interface between Cu(111) and K-terminated KMgF<sub>3</sub>(001) by r²SCAN+rVV10 with HSE06 band edges => n-SBH 5.63 eV
Hf<sub>3</sub>Ge(110) (P4<sub>2</sub>/n) on a LaAlO<sub>3</sub>(10-14) (R-3c) substrate by r²SCAN+rVV10 with HSE06 band edges (remark: this method failed a lab check: a barrier's change between two metals on one substrate) => n-SBH 0.88 eV, p-SBH 4.36 eV
interface between ScAg and GaN(0001) by r²SCAN with HSE06 band edges (remark: this method failed its lab check) => n-SBH 0.99 eV, p-SBH 2.16 eV
interface between MgAg and GaN(10-10) by r²SCAN with HSE06 band edges (remark: this method failed its lab check) => n-SBH 1.22 eV, p-SBH 1.93 eV